First-principles data

Calculations on silicon-site platinum in 4H-SiC (4H polytype, charge -2, spin 1, on the hexagonal site of Si, about C3v symmetry, nucleus: C with 4 Si at 1.86 to 1.90 Å, 4.78 Å from the atom with the most spin, mean of 3 alike) with DD-PBE0 on HSE06 geometries (remark: the ground state is unsure) yield an isotropic ¹³C hyperfine coupling a of 2.00 MHz, an axial ¹³C hyperfine coupling b (A∥ = a + 2b) of 0.28 MHz and a net spin on the atom (in its Voronoi cell) of 0.004 electrons.